First-principles data

Task: estimate the MACE-MPA-0 (machine-learned potential) result for a neutral Al vacancy (site 2 of 2) in InAlAs2 in Ima2 (32-atom cell, from the pure elements).
Answer: E_form 2.58 eV

Q: What does rev-vdW-DF2 give for the point defect v_{Sb}× (site 1 of 2) in trigonal GST-147 (36-atom cell, from the pure elements) (remark: doubtful)?
A: The E_form is 1.73 eV.